DFT results

We ran r2SCAN+U on Zn3Ni13O16 (Pm-3n) and found that its highest vibration at Γ, without the longitudinal shift is 547 cm⁻¹, its share of the strongest infrared line in the strength of all is 92 %, its strength of the strongest infrared line is 16668 km/mol per formula unit, its strength per volume of all the infrared lines is 61.46 km/mol per Å³ and its frequency of the strongest infrared line is 371 cm⁻¹. We ran DFT-r2SCAN on RbTaTeO6 (Imma) and found that its computed band gap is 3.11 eV. When rhombohedral SnGeO3 (R-3) is calculated with DFT-HSE06, the volume is 16.2 Å³/atom. We ran DFT-PBEsol on the (0001) surface of Mo2SiAs (P-6m2) and found that its surface energy is 2.43 J/m2. When orthorhombic ordered GeSe0.5S0.5 (Pmc21) (temperature: 300) is calculated with r2SCAN+rVV10, the lattice thermal conductivity along c at 300 K by the Boltzmann equation in r2SCAN is 1.55 W/(m K). We ran r2SCAN+rVV10 on monoclinic Mg4Ru3OsB16 (Pm) and found that its formation energy is -0.23 eV/atom. When orthorhombic KCo2Al8Si (Cmmm) is calculated with DFT-r2SCAN, the resistivity at 300 K of a square wire 8 nm wide in r2SCAN is 22.7 μΩ cm. When cubic HfMnCo2 (Fm-3m) is calculated with phonons alone in PBEsol, with the spins held in order, at 300 K, the phonon-limited resistivity at 300 K is 13.59 μΩ cm and the phonon-limited mean free path of electrons at 300 K is 21.2 nm. We ran DFT-r2SCAN on orthorhombic Li2Ba3Fe4As6 (Fmmm) (wavelength: 5000, thickness: 10) (remark: only rough, in a semimetal) and found that its ratio of the second-greatest to the greatest of the three principal plasma energies is 0.99. We ran r2SCAN+D4 on rhombohedral SbSiTe3 (R-3) and found that its bulk modulus is 23 GPa. We ran a photodiode's simulation (drift-diffusion, with HSE06's gap and AMSET on r2SCAN's bands) on orthorhombic ordered Ba0.8Sr0.2O (Cmcm) (wavelength: 248, thickness: 2000, diameter: 80, bias: 5, gap: HSE06, bands: semilocal) and found that its photodiode bandwidth is 1.18 GHz, its quantum efficiency at 248 nm is 100 %, its bandwidth-efficiency product is 1.18 GHz and its saturation current density is 527.1 A/cm². We ran DFT-r2SCAN on the (100) face of monoclinic scandium aluminate (C2/m) and found that its ionization potential is 6.69 eV. When La3Sm9Sc7Ga9Al3SbO48 (R3) is calculated with DFT-r2SCAN, the volume is 12.8 Å³/atom. When CsIn2SbAs (Pmmn) is calculated with r2SCAN+rVV10, the magnetic moment is 0.00 μB/atom. We ran DFT-r2SCAN on rhombohedral ordered K0.4Na0.4Li0.2InO2 (R-3m) and found that its shear modulus is 56 GPa and its Young's modulus is 142 GPa. When orthorhombic CuAsTeSe (Pnma) is calculated with HSEsol, the volume is 23.9 Å³/atom. When AcVO4 (P21/c) is calculated with DFT-HSE06, the computed least direct gap is 5.38 eV. When the (110) face of tetragonal CaRhIr (P4122) is calculated with DFT-r2SCAN, the surface energy is 1.76 J/m2. When the (010) face of orthorhombic ordered In0.5Al0.5F2 (Imma) is calculated with DFT-r2SCAN, the surface energy is 0.14 J/m2. When tetragonal ZnGa2GeN4 (I-4) is calculated with DFT-r2SCAN, the lattice thermal conductivity in its best direction at 300 K by the Boltzmann equation in r2SCAN is 87.99 W/(m K). We ran HSEsol on triclinic Ag2Hg3Ga2S2Cl6 (P-1) and found that its computed least direct gap is 3.25 eV, its computed band gap with spin-orbit coupling is 3.14 eV, its density is 5.04 g/cm³ and its energy above competing phases is 28 meV/atom. Measurements on WSi2 (I4/mmm) find a bulk modulus of 222 GPa. When orthorhombic tungsten disilicide (Cccm) is calculated with DFT-r2SCAN, the bulk modulus is 236 GPa. When MgInGaTe2Se2 (P1) is calculated with r2SCAN+rVV10, the computed band gap is 1.70 eV. We ran DFT-r2SCAN on cubic ScVCrSn (F-43m) and found that its bulk modulus is 94 GPa.